NbMoSe4 [Pmmn, no. 59] by GAM (remark: doubtful: it includes the strain energy of another functional's geometry) -> enthalpy of formation -0.3 eV atom⁻¹
Cu2Au3Sn [Cmmm, no. 65] by LDA -> enthalpy of formation 0.0 eV atom⁻¹
MgCd2Zn2O5 [Cc] by r2SCAN -> enthalpy of formation -1.7 eV atom⁻¹
BAl3As2P2 [Pm, no. 6] by LAK -> enthalpy of formation -0.4 eV atom⁻¹
gold(II) sulfate [I-4, no. 82] by PBEsol+D3 (remark: doubtful: it includes the strain energy of another functional's geometry) -> enthalpy of formation -0.8 eV atom⁻¹
ordered LiGaS1.5Te0.5 [C2, no. 5] by SevenNet-0 (machine-learned potential) -> enthalpy of formation -0.9 eV atom⁻¹
MoNi3Cu4 [P-4m2, no. 115] by PET-OMat-S (machine-learned potential) -> enthalpy of formation 0.1 eV atom⁻¹
ordered Rb0.25K0.75I [Cmmm, no. 65] by r2SCAN -> enthalpy of formation -1.8 eV atom⁻¹
PtIn4 [Im-3m, no. 229] by optB86b-vdW -> enthalpy of formation -0.1 eV atom⁻¹
Mg2In2S3Te2 [P-3m1, no. 164] by LDA (remark: doubtful: it includes the strain energy of another functional's geometry) -> enthalpy of formation -0.9 eV atom⁻¹
Cu7Si2 [P-3m1, no. 164] by r2SCAN -> enthalpy of formation 0.0 eV atom⁻¹
NbCr8 [I4/mmm] by r2SCAN -> enthalpy of formation 0.3 eV atom⁻¹
PbCdSe2 [P4/mmm, no. 123] by revTPSS (remark: doubtful: it includes the strain energy of another functional's geometry) -> enthalpy of formation -0.2 eV atom⁻¹
NiNbO3 [R-3c, no. 167] by r2SCAN -> enthalpy of formation -2.0 eV atom⁻¹
MgTiSi2O7 [C2, no. 5] by SevenNet-0 (machine-learned potential) -> enthalpy of formation -2.9 eV atom⁻¹
ZrNi2Sb2 [I4/mmm] by LAK -> enthalpy of formation -0.1 eV atom⁻¹